compound	symmetry	case	theory	remark	result
a-Ta2O5 with an OH site density of 4.7 sites/nm²	-	reaction O-H* + Ru(EtCp)(dmpd) → O-Ru(dmpd)* + EtCpH (Ru(EtCp)(dmpd) = (2,4-dimethylpentadienyl)(ethylcyclopentadienyl)ruthenium), 1.27 nm² surface unit cell, gas-phase pressure of 10 Pa	transition-state theory on HSE06-D3(BJ)//r²SCAN+rVV10	r2SCAN+rVV10 missed its lab check on sticking probabilities; one patch of a glass that a learned potential made; the saddle may be that of another motion; the slab has a lower form; with estimated vibrations	log10 of the rate constant of the reaction from the adsorbed state in s⁻¹ (250 °C) -1.6
Ca2MgPt2	Immm, #71	structure optimized with r2SCAN, axes chosen so that c > b > a	PBEsol + Boltzmann transport with a constant mean free path	the same calculation in r2SCAN missed its lab check; a component's sign depends on the scattering that is assumed	ordinary weak-field Hall coefficient at 295 K (negative if electron-like) (field along a) 0.584 ×10⁻¹⁰ m³/C; ordinary weak-field Hall coefficient at 295 K (negative if electron-like) (field along b) -0.664 ×10⁻¹⁰ m³/C; ordinary weak-field Hall coefficient at 295 K (negative if electron-like) (field along c) -0.388 ×10⁻¹⁰ m³/C; ordinary weak-field Hall coefficient at 295 K (negative if electron-like) (averaged over directions) -0.156 ×10⁻¹⁰ m³/C
diamond cubic Si	Fd-3m	Pt on Si's site, charge -1, spin 1/2, about C1 symmetry, nucleus: Si with 1 Pt at 2.31 Å and 3 Si at 2.31 to 2.41 Å, 2.31 Å from the atom with the most spin	r²SCAN on HSE06 geometries	not the lowest state that a search found; the ground state is unsure	net spin on the atom (in its Voronoi cell) -0.006 electrons
an isolated pair of neutral Li and Cl atoms	-	lowest electronic state found, classical scattering by the repulsive part of the potential, by centre-of-mass energy	scalar-relativistic MP2	not checked against measurements	momentum-transfer cross section (at 100 eV) 1.49 Å²; momentum-transfer cross section (at 300 eV) 0.692 Å²; momentum-transfer cross section (at 1000 eV) 0.260 Å²
baddeleyite-type HfO2	-	N_O-Si_Hf associate, lowest-energy configuration for each charge state	DD-r²SCAN	not checked against measurements	relaxation volume (charge +2, Fermi level at the valence band top) 0.8 Å³; relaxation volume (charge +2, Fermi level at the conduction band bottom) 3.3 Å³
α-cristobalite SiO2(101) surface with 4.9 single silanol groups per nm²	-	C atom (in C2H6Al; bonded to 3 H and Al; one of 2 alike) of the adsorbed product of the step O-SiMe3* + Al2Me6 → O-Al2Me5* + SiMe4 (earlier: SiMe3(NMe2) binds at O-H and loses NMe2 as HNMe2), surface concentration Γ = 0.61 nm⁻²	PBEsol ΔSCF on r²SCAN+rVV10 geometries	not checked against measurements; the product may have lower forms	core-level C 1s binding-energy shift (relative to C bonded to 3 H and Al in gaseous Al2Me6) -0.30 eV
bare non-crystalline InGaZnO4	-	C atom (in C8H24N4Ta; bonded to 3 H and N; one of 8 alike) of the adsorbed product of the step Ta(NMe2)5 → Ta(NMe2)4* + NMe2*, surface concentration Γ = 0.86 nm⁻²	r²SCAN on r²SCAN+rVV10 geometries	one small patch, and a learned potential made the glass; the product may have lower forms	Bader charge of C (ground state) 0.41 e; Bader charge of C (with the core hole, counting its charge) -0.77 e; adsorbate's gain of Bader electrons with the core hole (which overstates the charge transfer) 0.13; range of the initial-state C 1s shifts over the like atoms (highest less lowest) 0.56 eV
bare CoSi2(111), ending in a Si-Co-Si trilayer	-	O atom (in C3H5O; bonded to C, and to Si of the surface) of reacted EtCOOH (split into C3H5O (on Co and Si) and OH (on Si)), coverage 0.91 per nm²	r²SCAN+rVV10	other products may be lower	bond length O-C 1.32 Å; bond length O-Si (to the surface) 1.75 Å; height above the adsorbate-free surface's top heavy atom 1.6 Å